Simulation summary

[HSE06 on r2SCAN geometries] amorphous gallium zinc oxide with an atomic Ga:Zn ratio of 5:1, O atom (bonded to 3 Ga; 2.64 Å from the defect) at an O vacancy (charge +2; the missing O was bonded to 3 Ga; nearest metals Ga at 2.1 Å, Ga at 2.6 Å, Ga at 2.7 Å, Ga at 2.9 Å and Ga at 3.8 Å) (remark: such values missed their lab check; a learned potential made the glass; includes a lasting rearrangement of the glass): quadrupole coupling C_Q of ¹⁷O = 5.19 MHz
[r2SCAN] amorphous gallium zinc oxide with an atomic Ga:Zn ratio of 1:1, O atom (bonded to 1 Ga and 3 Zn; 2.62 Å from the defect) at an O vacancy holding one H (charge +1; as H on metal; the missing O was bonded to 1 Ga and 3 Zn; nearest metals Zn at 1.7 Å, Zn at 2.0 Å, Ga at 2.1 Å, Zn at 2.9 Å and Ga at 3.4 Å) (remark: such values missed their lab check; a learned potential made the glass; the sign means little, as η is near 1): quadrupole coupling C_Q of ¹⁷O = -2.30 MHz, field-gradient asymmetry η = 0.96
[r2SCAN] amorphous indium zinc oxide with an atomic In:Zn ratio of 1:2, O atom (bonded to 2 In and 1 Zn at 1.96 to 2.06 Å), quenched structure 5, no defects (remark: such values missed their lab check; a learned potential made the glass): quadrupole coupling C_Q of ¹⁷O = 4.26 MHz, field-gradient asymmetry η = 0.41
[LAK on r2SCAN geometries] non-crystalline In–Ga–Zn oxide with [In]:[Ga]:[Zn] = 3:2:1, O atom (bonded to 4 In; to 3 In without the defect; 2.92 Å from the defect) at an O vacancy (charge +2; the missing O was bonded to 2 In, 1 Ga and 1 Zn; nearest metals Ga at 2.0 Å, In at 2.1 Å, Zn at 2.2 Å, In at 2.2 Å and In at 3.4 Å) (remark: such values missed their lab check; a learned potential made the glass): quadrupole coupling C_Q of ¹⁷O = -3.34 MHz
[HSE06 on r2SCAN geometries] amorphous indium zinc oxide with an atomic In:Zn ratio of 2:1, O atom (neighbours In at 2.10 Å (which has 4 O), In at 2.11 Å (5 O), In at 2.17 Å (5 O); 1.89 Å from the defect) at an O vacancy (charge +2; the missing O was bonded to 2 In and 1 Zn; nearest metals In at 2.4 Å, Zn at 2.6 Å, In at 2.8 Å, In at 3.0 Å and In at 3.1 Å) (remark: such values missed their lab check; a learned potential made the glass): quadrupole coupling C_Q of ¹⁷O = 4.01 MHz, field-gradient asymmetry η = 0.62
[HSE06 on r2SCAN geometries] amorphous indium gallium oxide with an atomic In:Ga ratio of 2:1, O atom (bonded to 3 In; 3.51 Å from the defect) at interstitial H (charge -1; as a hydroxyl; nearest metals In at 2.5 Å, Ga at 2.6 Å, In at 2.6 Å, In at 2.7 Å and In at 3.3 Å) (remark: such values missed their lab check; a learned potential made the glass; metals trap two of the electrons, and in HSE06 such forms are almost never as stable as charge +1): quadrupole coupling C_Q of ¹⁷O = 4.54 MHz
[r2SCAN] amorphous In-Ga-Zn oxide (In:Ga:Zn = 1:3:6), O atom (bonded to 3 In and 1 Zn at 2.08 to 2.24 Å), defect-free, quenched sample 7 (remark: such values missed their lab check; a learned potential made the glass): quadrupole coupling C_Q of ¹⁷O = -3.03 MHz, field-gradient asymmetry η = 0.42
[LAK on r2SCAN geometries] non-crystalline In–Ga–Zn oxide with [In]:[Ga]:[Zn] = 2:1:2, O atom (bonded to 3 In and 1 Ga; 2.68 Å from the defect) at an O vacancy (charge 0; the missing O was bonded to 2 In and 2 Ga; nearest metals In at 1.9 Å, Ga at 2.1 Å, Ga at 2.2 Å, In at 2.4 Å and Zn at 2.9 Å) (remark: such values missed their lab check; a learned potential made the glass; it may ionize in a larger cell): quadrupole coupling C_Q of ¹⁷O = 1.85 MHz
[r2SCAN] amorphous In-Ga-Zn oxide (In:Ga:Zn = 1:3:2), O atom (bonded to 2 Ga and 2 Zn; 3.50 Å from the defect) at an O vacancy (charge 0; the missing O was bonded to 1 In, 1 Ga and 2 Zn; nearest metals In at 1.5 Å, Zn at 1.8 Å, Ga at 2.0 Å, Zn at 2.5 Å and Ga at 3.6 Å) (remark: such values missed their lab check; a learned potential made the glass): quadrupole coupling C_Q of ¹⁷O = 1.77 MHz, field-gradient asymmetry η = 0.60
[r2SCAN] amorphous gallium zinc oxide with an atomic Ga:Zn ratio of 2:1, O atom (bonded to 2 Ga and 1 Zn at 1.82 to 1.99 Å) (the higher in coupling of 2 such), quenched structure 6, no defects (remark: such values missed their lab check; a learned potential made the glass): quadrupole coupling C_Q of ¹⁷O = 5.51 MHz, field-gradient asymmetry η = 0.27
[LAK on r2SCAN geometries] amorphous gallium zinc oxide with an atomic Ga:Zn ratio of 1:5, O atom (neighbours Zn at 1.84 Å (which has 4 O), Zn at 1.88 Å (4 O), Zn at 1.89 Å (4 O); 3.08 Å from the defect) at an O vacancy holding two H (charge 0; as two H on metals; the missing O was bonded to 4 Zn; nearest metals Zn at 2.0 Å, Zn at 2.1 Å, Zn at 2.4 Å, Zn at 2.8 Å and Zn at 2.9 Å) (remark: such values missed their lab check; a learned potential made the glass; includes a lasting rearrangement of the glass): quadrupole coupling C_Q of ¹⁷O = 4.63 MHz, field-gradient asymmetry η = 0.36
[HSE06 on r2SCAN geometries] non-crystalline In–Ga–Zn oxide with [In]:[Ga]:[Zn] = 3:1:1, O atom (bonded to 1 In and 1 Ga at 1.81 to 2.04 Å), quenched structure 8, no defects (remark: such values missed their lab check; a learned potential made the glass): quadrupole coupling C_Q of ¹⁷O = 5.38 MHz
[r2SCAN] amorphous indium zinc oxide with an atomic In:Zn ratio of 1:5, O atom (bonded to 2 In and 2 Zn at 1.98 to 2.20 Å), quenched structure 3, no defects (remark: such values missed their lab check; a learned potential made the glass; the sign means little, as η is near 1): quadrupole coupling C_Q of ¹⁷O = -2.89 MHz, field-gradient asymmetry η = 0.95
[r2SCAN] amorphous In-Zn oxide (In:Zn = 5:1), O atom (bonded to 4 In and 1 Zn; 3.44 Å from the defect) at an O vacancy holding one H (charge +1; as H on metal; the missing O was bonded to 2 In and 1 Zn; nearest metals Zn at 1.9 Å, In at 2.2 Å, In at 2.5 Å, Zn at 3.2 Å and In at 3.2 Å) (remark: such values missed their lab check; a learned potential made the glass): quadrupole coupling C_Q of ¹⁷O = -2.42 MHz, field-gradient asymmetry η = 0.34
[r2SCAN] amorphous indium zinc oxide with an atomic In:Zn ratio of 1:3, O atom (bonded to 1 In and 3 Zn; 2.79 Å from the defect) at interstitial H (charge +1; as a hydroxyl; nearest metals Zn at 2.4 Å, Zn at 2.4 Å, Zn at 2.6 Å, Zn at 2.6 Å and In at 2.6 Å) (remark: such values missed their lab check; a learned potential made the glass): quadrupole coupling C_Q of ¹⁷O = -1.62 MHz, field-gradient asymmetry η = 0.31
[LAK on r2SCAN geometries] non-crystalline In–Ga–Zn oxide with [In]:[Ga]:[Zn] = 2:1:3, O atom (bonded to 1 In and 3 Zn; 2.68 Å from the defect) at interstitial H (charge -1; as a hydroxyl; nearest metals Zn at 2.3 Å, Zn at 2.4 Å, Zn at 2.5 Å, Zn at 2.6 Å and In at 2.8 Å) (remark: such values missed their lab check; a learned potential made the glass; metals trap two of the electrons, and in HSE06 such forms are almost never as stable as charge +1; includes a lasting rearrangement of the glass): quadrupole coupling C_Q of ¹⁷O = -1.23 MHz
[HSE06 on r2SCAN geometries] non-crystalline In–Ga–Zn oxide with [In]:[Ga]:[Zn] = 1:4:1, O atom (bonded to 3 Ga at 1.83 to 1.95 Å), quenched structure 4, no defects (remark: such values missed their lab check; a learned potential made the glass): quadrupole coupling C_Q of ¹⁷O = 5.04 MHz
[HSE06 on r2SCAN geometries] non-crystalline In–Ga–Zn oxide with [In]:[Ga]:[Zn] = 10:1:1, O atom (bonded to 3 In and 1 Zn; 3.02 Å from the defect) at interstitial H (charge -1; as a hydroxyl; nearest metals In at 2.7 Å, In at 2.8 Å, Zn at 2.9 Å, In at 3.2 Å and In at 3.3 Å) (remark: such values missed their lab check; a learned potential made the glass; it may ionize in a larger cell; metals trap two of the electrons, and in HSE06 such forms are almost never as stable as charge +1): quadrupole coupling C_Q of ¹⁷O = -1.29 MHz
[HSE06 on r2SCAN geometries] non-crystalline In–Ga–Zn oxide with [In]:[Ga]:[Zn] = 2:3:1, O atom (bonded to 1 In, 2 Ga and 1 Zn; 3.10 Å from the defect) at interstitial H (charge -1; as a hydroxyl; nearest metals Ga at 2.6 Å, Ga at 2.6 Å, Ga at 2.8 Å, Ga at 3.4 Å and Zn at 3.4 Å) (remark: such values missed their lab check; a learned potential made the glass; it may ionize in a larger cell; metals trap two of the electrons, and in HSE06 such forms are almost never as stable as charge +1): quadrupole coupling C_Q of ¹⁷O = -2.34 MHz
[HSE06 on r2SCAN geometries] amorphous indium gallium oxide with an atomic In:Ga ratio of 1:5, O atom (bonded to 1 In and 2 Ga at 1.86 to 2.10 Å), quenched structure 7, no defects (remark: such values missed their lab check; a learned potential made the glass): quadrupole coupling C_Q of ¹⁷O = 4.74 MHz
[r2SCAN] amorphous indium gallium oxide with an atomic In:Ga ratio of 3:1, O atom (bonded to 3 In and 1 Ga at 1.98 to 2.28 Å), quenched structure 5, no defects (remark: such values missed their lab check; a learned potential made the glass; the sign means little, as η is near 1): quadrupole coupling C_Q of ¹⁷O = -1.56 MHz, field-gradient asymmetry η = 0.92
[LAK on r2SCAN geometries] amorphous indium gallium oxide with an atomic In:Ga ratio of 1:2, O atom (bonded to 1 In and 3 Ga; 3.73 Å from the defect) at an O vacancy (charge 0; the missing O was bonded to 3 In and 1 Ga; nearest metals Ga at 1.8 Å, In at 2.0 Å, In at 2.0 Å, In at 2.8 Å and In at 3.6 Å) (remark: such values missed their lab check; a learned potential made the glass): quadrupole coupling C_Q of ¹⁷O = -2.08 MHz
[HSE06 on r2SCAN geometries] a-In₂O₃, O atom (bonded to 3 In; 3.35 Å from the defect) at interstitial H (charge +1; as a hydroxyl; nearest metals In at 2.5 Å, In at 2.6 Å, In at 2.6 Å, In at 3.0 Å and In at 3.4 Å) (remark: such values missed their lab check; a learned potential made the glass): quadrupole coupling C_Q of ¹⁷O = 6.32 MHz
[LAK on r2SCAN geometries] amorphous In-Ga-Zn oxide (In:Ga:Zn = 1:1:4), O atom (bonded to 1 Ga and 3 Zn; 2.92 Å from the defect) at an O vacancy with one H 3.4 Å away (charge -1; as H on metal; the missing O was bonded to 1 Ga and 2 Zn; the metals nearest to the vacant site are Zn at 1.6 Å, Zn at 1.7 Å, Zn at 2.1 Å, Zn at 2.2 Å and Zn at 3.3 Å) (remark: such values missed their lab check; a learned potential made the glass; it may ionize in a larger cell; metals trap two of the electrons, and in HSE06 such forms are almost never as stable as charge +1; includes a lasting rearrangement of the glass): quadrupole coupling C_Q of ¹⁷O = -2.45 MHz
[r2SCAN] non-crystalline In–Ga–Zn oxide with [In]:[Ga]:[Zn] = 4:1:1, O atom (bonded to 1 In, 1 Ga and 1 Zn at 1.83 to 2.13 Å), quenched structure 6, no defects (remark: such values missed their lab check; a learned potential made the glass): quadrupole coupling C_Q of ¹⁷O = -3.96 MHz, field-gradient asymmetry η = 0.80
[HSE06 on r2SCAN geometries] amorphous Ga2O3, O atom (bonded to 3 Ga; 3.56 Å from the defect) at interstitial H (charge +1; as a hydroxyl; nearest metals Ga at 2.5 Å, Ga at 2.5 Å, Ga at 2.7 Å, Ga at 2.9 Å and Ga at 3.1 Å) (remark: such values missed their lab check; a learned potential made the glass): quadrupole coupling C_Q of ¹⁷O = 4.19 MHz
[r2SCAN] amorphous indium zinc oxide with an atomic In:Zn ratio of 1:1, O atom (bonded to 3 In and 1 Zn; 3.81 Å from the defect) at interstitial H (charge -1; as H on metal; nearest metals In at 1.8 Å, Zn at 2.6 Å, In at 3.1 Å, Zn at 3.1 Å and Zn at 3.1 Å) (remark: such values missed their lab check; a learned potential made the glass; usually not the lowest form at this charge): quadrupole coupling C_Q of ¹⁷O = 2.78 MHz, field-gradient asymmetry η = 0.72
[LAK on r2SCAN geometries] amorphous In-Ga oxide (In:Ga = 1:1), O atom (neighbours Ga at 1.82 Å (which has 4 O), Ga at 1.87 Å (5 O), In at 2.19 Å (5 O); 2.65 Å from the defect) at interstitial H (charge -1; as H on metal; nearest metals In at 1.8 Å, Ga at 2.9 Å, Ga at 3.0 Å, Ga at 3.2 Å and Ga at 3.3 Å) (remark: such values missed their lab check; a learned potential made the glass; usually not the lowest form at this charge; the sign means little, as η is near 1): quadrupole coupling C_Q of ¹⁷O = -5.39 MHz, field-gradient asymmetry η = 0.98
[r2SCAN] non-crystalline In–Ga–Zn oxide with [In]:[Ga]:[Zn] = 4:2:3, O atom (bonded to 1 In, 1 Ga and 1 Zn; 3.23 Å from the defect) at an O vacancy with one H 3.7 Å away (charge -1; as H on metal; the missing O was bonded to 1 In, 1 Ga and 2 Zn; the metals nearest to the vacant site are Zn at 1.6 Å, In at 2.0 Å, In at 2.2 Å, Zn at 2.3 Å and Ga at 3.0 Å) (remark: such values missed their lab check; a learned potential made the glass; it may ionize in a larger cell; metals trap two of the electrons, and in HSE06 such forms are almost never as stable as charge +1): quadrupole coupling C_Q of ¹⁷O = 5.85 MHz, field-gradient asymmetry η = 0.18
[r2SCAN] low-density amorphous structure of InGaZnO₄ at 5.24 grams per cubic centimetre, O atom (bonded to 2 In and 1 Ga; 3.48 Å from the defect) at interstitial H (charge -1; as a hydroxyl; nearest metals Zn at 2.6 Å, In at 2.7 Å, Ga at 3.4 Å, Ga at 3.5 Å and Zn at 3.6 Å) (remark: such values missed their lab check; a learned potential made the glass; metals trap two of the electrons, and in HSE06 such forms are almost never as stable as charge +1; includes a lasting rearrangement of the glass): quadrupole coupling C_Q of ¹⁷O = 3.76 MHz, field-gradient asymmetry η = 0.53
[r2SCAN] non-crystalline In–Ga–Zn oxide with [In]:[Ga]:[Zn] = 5:1:3, O atom (bonded to 3 In at 2.07 to 2.19 Å), quenched structure 6, no defects (remark: such values missed their lab check; a learned potential made the glass): quadrupole coupling C_Q of ¹⁷O = 3.60 MHz, field-gradient asymmetry η = 0.15
[HSE06 on r2SCAN geometries] non-crystalline In–Ga–Zn oxide with [In]:[Ga]:[Zn] = 2:1:1, O atom (of a hydroxyl; neighbours In at 2.18 Å (which has 5 O), In at 2.30 Å (6 O), In at 2.31 Å (5 O); H at 0.973 Å; 0.97 Å from the defect) at an O vacancy holding two H (charge +2; as one H on metal and a hydroxyl; the missing O was bonded to 1 In, 2 Ga and 1 Zn; nearest metals Ga at 1.7 Å, Zn at 2.0 Å, In at 2.2 Å, Ga at 2.9 Å and In at 3.8 Å) (remark: such values missed their lab check; a learned potential made the glass): quadrupole coupling C_Q of ¹⁷O = -6.41 MHz, field-gradient asymmetry η = 0.46